DFT results

We ran r²SCAN on ReOs<sub>3</sub>B<sub>4</sub> [P-6m2, No. 187] and found that its r2SCAN resistivity of a square wire of width 8 nm at room temperature is 18.4 micro-ohm cm. When Y<sub>3</sub>SiSe<sub>2</sub> [Immm, No. 71] is calculated with r²SCAN, the r2SCAN resistivity of a square wire of width 8 nm at room temperature is 31.6 micro-ohm cm. When half-Heusler MgCuSn is calculated with r²SCAN, the r2SCAN resistivity of a square wire of width 8 nm at room temperature is 16.8 micro-ohm cm. We ran r²SCAN on Y<sub>2</sub>Cu<sub>3</sub>Ga<sub>5</sub> [P4mm, No. 99] and found that its r2SCAN resistivity of a square wire of width 8 nm at room temperature is 28.0 micro-ohm cm. We ran r²SCAN on NaCo₂As₂ [#139] and found that its r2SCAN resistivity of a square wire of width 8 nm at room temperature is 45.4 micro-ohm cm. We ran r²SCAN on Zr4BeB3N2 [R3m] and found that its r2SCAN resistivity of a square wire of width 8 nm at room temperature is 28.0 micro-ohm cm. We ran r²SCAN on SrCo<sub>2</sub>Ga<sub>3</sub>Al<sub>6</sub> [P6/mmm, No. 191] and found that its r2SCAN resistivity of a square wire of width 8 nm at room temperature is 26.7 micro-ohm cm. We ran r²SCAN on HfTi<sub>2</sub>C<sub>3</sub> [P-3m1, No. 164] and found that its r2SCAN resistivity of a square wire of width 8 nm at room temperature is 42.9 micro-ohm cm. When Pt4ZnSi3 [Pmn21] is calculated with r²SCAN, the r2SCAN resistivity of a square wire of width 8 nm at room temperature is 43.2 micro-ohm cm. When HfTiB<sub>4</sub> [P6/mmm, No. 191] is calculated with r²SCAN, the r2SCAN resistivity of a square wire of width 8 nm at room temperature is 25.9 micro-ohm cm. We ran r²SCAN on DyScRhAg [F-43m, No. 216] and found that its r2SCAN resistivity of a square wire of width 8 nm at room temperature is 25.3 micro-ohm cm. When TlBi [P2<sub>1</sub>/m, No. 11] is calculated with r²SCAN, the r2SCAN resistivity of a square wire of width 8 nm at room temperature is 52.4 micro-ohm cm. When Nb2MoSe [P4/nmm] is calculated with r²SCAN, the r2SCAN resistivity of a square wire of width 8 nm at room temperature is 80.1 micro-ohm cm. When TiV<sub>2</sub>B<sub>6</sub> [Cmmm, No. 65] is calculated with r²SCAN, the r2SCAN resistivity of a square wire of width 8 nm at room temperature is 19.9 micro-ohm cm. When MgHfB4 [P6/mmm] is calculated with r²SCAN, the r2SCAN resistivity of a square wire of width 8 nm at room temperature is 22.0 micro-ohm cm. When PbPt4Rh3O8 [R-3m] is calculated with r²SCAN, the r2SCAN resistivity of a square wire of width 8 nm at room temperature is 59.4 micro-ohm cm. We ran r²SCAN on Ni<sub>9</sub>In<sub>6</sub>Ga<sub>2</sub>Sn [P6/mmm, No. 191] and found that its r2SCAN resistivity of a square wire of width 8 nm at room temperature is 8.3 micro-ohm cm. When HfSiAs [P4/nmm, No. 129] is calculated with r²SCAN, the r2SCAN resistivity of a square wire of width 8 nm at room temperature is 29.4 micro-ohm cm. We ran r²SCAN on Ni<sub>2</sub>Be<sub>2</sub>Si [P3m1, No. 156] and found that its r2SCAN resistivity of a square wire of width 8 nm at room temperature is 18.9 micro-ohm cm. When Mg<sub>10</sub>N [R-3m, No. 166] is calculated with r²SCAN, the r2SCAN resistivity of a square wire of width 8 nm at room temperature is 17.3 micro-ohm cm. We ran r²SCAN on CaScAu<sub>2</sub> [Fm-3m, No. 225] and found that its r2SCAN resistivity of a square wire of width 8 nm at room temperature is 23.9 micro-ohm cm. We ran r²SCAN on RhSn<sub>3</sub> [Cmce, No. 64] and found that its r2SCAN resistivity of a square wire of width 8 nm at room temperature is 42.1 micro-ohm cm. We ran r²SCAN on ZrSi [I4<sub>1</sub>/amd, No. 141] and found that its r2SCAN resistivity of a square wire of width 8 nm at room temperature is 41.4 micro-ohm cm. When ScNi4As2 [P42/mnm] is calculated with r²SCAN, the r2SCAN resistivity of a square wire of width 8 nm at room temperature is 29.3 micro-ohm cm.